DFT results

- thorium oxyselenide (ThOSe) [P4/nmm]: r²SCAN+rVV10 net spin moment 0.00 μ_B/atom
- SmPdCd [P-62m]: DFT-r2SCAN (remark: 4f moments left out) net spin moment 0.00 μ_B/atom